compound & system & functional & remark & work function shift ΔΦ on coating [eV] \\
\hline
(111) face of bare copper & ordered monolayer of the phosphonic acid C8H19O3P (R-PO(OH)2 → RPO3H* + ½ H2, R = octyl), surface density 5.21 molecules per nm², 2 in each cell & rev-vdW-DF2 & this kind of calculation missed its lab check; such changes were mostly too negative & -1.28 \\